amorphous SiO2 with a surface OH density of 4.1 nm⁻², reaction O-H* + SiH2Me2 → O-SiHMe2* + H2 (first ligand exchange), simulation box cross-sectional area: 1.45 nm2; r2SCAN+rVV10 (remark: this method missed its lab check on barriers; one patch of a glass that a learned potential made); Ea (from the adsorbed state) 1.54 eV; transition-state energy relative to the separated reactants 0.93 eV; reverse barrier from the adsorbed products 2.25 eV; overall activation energy (maximum energy increase from any state to any later state, including desorption) 1.54 eV